r²SCAN gives cleavage along a (111) plane doped with Pt at Ir sites in cubic Ir in Fm-3m (platinum sheet concentration 3.91/nm², equivalent to 1 in every 4 primitive planar cells, neutral supercell, split at an interlayer distance of 2.22 Å) a cohesive stress at a rigid separation of 0.25 Å of 34.7 GPa, a cohesive stress at a rigid separation of 0.45 Å of 39.3 GPa, a cohesive stress at a rigid separation of 0.65 Å of 35.8 GPa, a cohesive stress at a rigid separation of 0.9 Å of 27.9 GPa, a cohesive stress at a rigid separation of 1.4 Å of 13.9 GPa and a cohesive stress at a rigid separation of 2.2 Å of 4.04 GPa. HSE gives a defect pair of Hf incorporated on the Si sublattice and a vacant N site in β-Si3N4 in P63/m (N site with Si coordination number 3 and average bond distance 1.74 Å, supercell moment 1 μB for charge -2, 0 μB for charge -3) (remark: such energies were too low in their lab check) a vertical electron photoionization energy of the defect in charge state -3 of 1.45 eV and a vertical photoluminescence energy for hole capture at charge -3 of 4.32 eV. r²SCAN+rVV10 predicts that a surface O atom (bonded to 2 Si, and to Sr of the adsorbate; 1.8 Å below the adsorbate-free surface's top heavy atom) beside reacted Sr(C5Me5)2 (split into C10H15Sr (on O) and C10H16 (with H from the slab, with no bond to the surface)) on α-cristobalite SiO2(101) with 4.9 Q³ silanols/nm² (surface concentration Γ = 0.61 nm⁻²) (remark: other products may be lower) has a shortest O-Si bond distance of 1.63 Å, a longest O–Si bond length of 1.64 Å and a surface–adsorbate O–Sr bond length of 2.81 Å. RPBE//r²SCAN+rVV10 gives the reaction Ge-H* + GaMe3 → Ge-Me* + GaHMe2 (ligand's swap with surface hydrogen) on germanium (100)-(2×1) surface, dimer dangling bonds each saturated by one H (A = 1.28 nm² per surface cell) (remark: not checked against measurements) an activation barrier relative to the adsorbed state of 1.24 eV, a relative energy of the transition state (zero = separated reactants) of 1.61 eV, a reverse barrier from the adsorbed products of 1.04 eV and an overall energy barrier including desorption (largest rise from any state to a later one) of 1.61 eV. r²SCAN gives RuSi in Pm-3m (in uniaxial strain normal to (110), lateral lattice held) (remark: past the first instability in r2SCAN) a separation of the ruthenium–silicon neighbours most extended by the load at 27% applied tensile strain of 2.994 Å. HSE06+D3(BJ) predicts that the Mo_Si defect near the amorphous SiO2/1L MoS2 interface (6.9 Å from interface 2 in a-SiO2, coordinated by 4 O) (remark: one site in one model; shallow levels aren't counted) has a stable charge q (EF at the ML MoS2 VBM) of 1 e and a stable charge state with the Fermi level at the conduction band minimum of monolayer MoS2 of 0.00 e. HSE06 ΔSCF on r²SCAN+rVV10 geometries gives a C atom (in C2H5; bonded to 3 H and C) of reacted GaEt3 (split into C4H10Ga (on O) and C2H5 (on Ga)) on adsorbate-free β-Ga2O3(010) (surface concentration Γ = 0.73 nm⁻²) (remark: not checked against measurements; the surface is metastable, as it has a lower form; other products may be lower) a carbon 1s core-electron binding energy shift (ΔCEBE) relative to the C site bonded to 3 H and one C in gaseous Ga(C2H5)3 of 0.20 eV. rev-vdW-DF2 predicts that an ordered monolayer of the thiol C12H26S (R-SH → RS* + ½ H2, R = dodecyl) on Cu(110) (clean surface) (coverage 5.58 molecules nm⁻², 1 per surface cell) (remark: not checked against measurements) has a work function of the bare surface of 4.72 eV. r²SCAN predicts that a Ga atom (bonded to 4 O at 1.83 to 1.91 Å) (the 3rd highest in coupling of 3 such) in In-Ga-Zn oxide (amorphous, 1:4:1 metal atomic ratio) (melt-quench model no. 8, without defects) (remark: such values missed their lab check; a learned potential made the glass) has a ⁷¹Ga quadrupolar coupling constant C_Q of -20.1 MHz and an EFG asymmetry parameter η of 0.30. ωB97M-V/SMD//B3LYP-D4 predicts that the aqueous cleavage of the Ga-O bond of Ga(OH)2(H2O)-OSn(OH)3 (a cluster model of an oxide of In, Ga, Zn or Sn, such as IGZO or ITO) by water (3 extra explicit H2O, pure water, hydrolysis reaction) (remark: this method missed its lab check; includes the metal's uptake of water; the metal may hold too few waters; forms with a further bridge, which can be much lower, were left out) has an electronic energy of the entrance-channel complex relative to the separated-reactant asymptote of -141.2 kJ/mol, a transition-state electronic energy for Ga–O bond cleavage relative to separated reactants of -96.6 kJ/mol and a ΔEel(separated reactants → product complex) of -113.2 kJ/mol. rev-vdW-DF2//r²SCAN+rVV10 predicts that the reaction Ga(C2H5)3(g) → Ga(C2H5)2* + C2H5* (dissociative adsorption) at two atoms of one trimer (bare As and bare As) on clean InAs(111)B-2×2 (1.92 nm² cell) (remark: r2SCAN+rVV10 missed its lab check on barriers; other bonds change too) has a ΔE‡_rev of 0.66 eV. r²SCAN+rVV10//rev-vdW-DF2 predicts that bond scission in SiH3CH3* yielding SiH2CH3* + H* on Si-terminated TaSi2(10-12) after adsorption of an additional 11.8 Si atoms nm⁻² (in-plane cell area 1.53 nm²) (remark: the same calculation in rev-vdW-DF2 missed its lab check on clean surfaces' barriers) has an activation barrier relative to the adsorbed reactant of 0.53 eV, a reverse activation barrier from the separately adsorbed products of 1.92 eV and a transition-state energy relative to the gas-phase reactant of 0.13 eV. HSE06-D3(BJ)//r²SCAN+rVV10 predicts that the reaction SiH3* → SiH2* + H* (decomposition of an adsorbed fragment; the group's H moves to a surface Al atom that is three or more bonds from its site, and its Si atom bonds to a surface N atom that is two bonds from its site) at two bonded surface atoms (Al-H and N-SiH3) on otherwise clean AlN(10-10) (in-plane supercell area of 1.23 nm²) (remark: its k-points omit Γ, so the gap may be too wide) has a calculated thin-slab band gap including surface states before the reaction of 4.05 eV, an ε_HOMO of the starting slab relative to the vacuum level of -6.12 eV, a vacuum-referenced LUMO level of the slab prior to the reaction of -2.08 eV and a calculated final-state thin-slab band gap (products adsorbed, surface states included) of 3.20 eV. GGA-PBEsol predicts that a single Au adatom on Ru(10-10) has a shortest interatomic distance to Ru at the equilibrium adsorption site (lowest in energy) of 2.69 Å, a had at the global-minimum site (zero at the clean surface's outermost atom) of 1.64 Å, a Bader charge at the preferred adsorption site of -0.29 e and a magnitude of the Hirshfeld atomic spin population N↑ − N↓ of the adatom at the minimum-energy site of 0.00 Bohr magnetons. B3LYP-D4/C-PCM gives INT2 for Si–N cleavage by H3PO4 in the SiCN cluster model SiF3-NHSi(CH3)3 in aqueous solution (3 further explicit waters, etchant at 1 mol/L, associative path; at this point: adduct) a Si(central)–N(leaving) bond length of 1.908 Å, a d(Si–O) of the new bond of 1.661 Å and a bond angle between the newly attached and departing groups of 91 degrees. binary-encounter-Bethe (BEB) theory on Hartree-Fock orbitals with an ωB97M-V threshold gives gaseous GeHBr3 (name: tribromogermane) (remark: this method missed its lab check) a peak electron-impact TICS of 14.7 Å². HSE06 on r²SCAN+rVV10 geometries predicts that antipolar orthorhombic (Pbca) Hf0.5Zr0.5O2 doped with 6.25 cat.% Ag, charge-compensated by oxygen vacancies on 4.69% of the O sites (fully relaxed, single Hf15Zr15Ag2O61 SQS) (remark: not checked against measurements) has a calculated band gap (counting any defect levels) of 4.05 eV. DLPNO-CCSD(T)/CBS//B3LYP-D4 plus ωB97M-V/SMD solvation gives the cleavage of the Si–H bond in SiH(SiH3)(OH)-H (Si cluster model) by aqueous HF2⁻ (microsolvated by 3 extra waters, 1 mol/L etchant, associative route) (remark: this method missed its lab check) a Gibbs energy change ΔG for forming the prereaction complex from the separated reactants at 25 °C of 21.8 kJ/mol, a relative Gibbs energy of TS1 (Si-F formation, 25 °C, separated reactants taken as zero) of 61.3 kJ/mol, a ΔG of the adduct intermediate with respect to the separate reactants at 25 °C of 33.4 kJ/mol, a ΔG(TS2, Si–H cleavage + H transfer) vs. separated reactants at 25 °C of 58.8 kJ/mol and a ΔG(separated reactants → product complex) at 25 °C of -81.5 kJ/mol. r²SCAN molecular dynamics predicts that the recoil ejection of NH3 from the surface of aminated monoclinic HfO2(001), with 3.8 bridging NH2 and 3.8 bridging OH per nm², then modified (added HF: 5.7 per nm²) (kick along the outward normal to the group NH3 as a whole, which has no covalent bonds to the surface and whose N lies 0.73 Å below the highest atom, 1.06 nm² cell at 0 K) (remark: not checked against measurements) has an estimated outward translational kinetic energy of emitted NH3 far from the surface, given a recoil of 0.6074 eV of 0.01 eV, an estimated outward translational kinetic energy of emitted NH3 far from the surface, given a recoil of 0.7644 eV of 0.17 eV and an estimated outward translational kinetic energy of emitted NH3 far from the surface, given a recoil of 1.274 eV of 0.66 eV. binary-encounter-Bethe (BEB) theory on G0W0 levels//ωB97X-D3(BJ) gives gaseous SiH2Cl2 (name: dichlorosilane (DCS)) (remark: not checked against measurements) a 100 eV total electron ionisation (EI) cross-section of 9.89 Å², a 200 eV total electron ionisation (EI) cross-section of 7.52 Å², a 500 eV total electron ionisation (EI) cross-section of 4.25 Å² and a 1000 eV total electron ionisation (EI) cross-section of 2.53 Å². LAK on r²SCAN geometries gives SiGe:Zn (F-43m, N_Zn = 7.3×10²⁰ cm⁻³, 3.12% of Ge sites) (periodically doped ordered alloy, neutral impurities, r2SCAN cell parameters from before doping, excluding SOC) (remark: the same calculation in HSE06 missed its lab check) a calculated band-gap change ΔEg for jellium hole doping of the pure host to the same carrier concentration of 0.030 eV, a hole optical effective mass (undoped host, same hole concentration, jellium background) of 0.365 mₑ and an unscreened intraband plasma energy ħω_p of the undoped host cell charged with an equal number of holes in jellium of 2.35 eV. r²SCAN+rVV10//rev-vdW-DF2 predicts that AlH(CH3)2* dissociating to Al(CH3)2* + H* on Al/Cu-terminated η2-CuAl(001) (b < c < a) (remark: this method puts whole depositions too far uphill) has a reaction energy relative to isolated adsorbed species, without coadsorbate interactions of 0.39 eV. vdW-DF2 predicts that the CF2/IrO2(110) adsorption system with a bare substrate (non-dissociative adsorption, θ = 0.83 nm⁻²) (remark: the same calculation in r2SCAN+rVV10 missed its lab check; the thin slab distorts; at best metastable, as a reacted form is lower in r2SCAN+rVV10) has an energy of adsorption, negative when adsorption is favorable of -2.68 eV. r²SCAN gives a Zn atom (bonded to 4 O; to 5 O without the defect; 2.70 Å from the defect) at interstitial H (charge -1; as H on metal; nearest metals Zn at 1.7 Å, Zn at 1.8 Å, Zn at 2.7 Å, Zn at 3.0 Å and Zn at 3.3 Å) in amorphous Ga-Zn oxide (Ga:Zn = 1:2) (remark: such values missed their lab check; a learned potential made the glass; usually not the lowest form at this charge; includes a lasting rearrangement of the glass) a QCC C_Q for Zn-67 of 30.5 MHz and an EFG asymmetry parameter η of 0.89.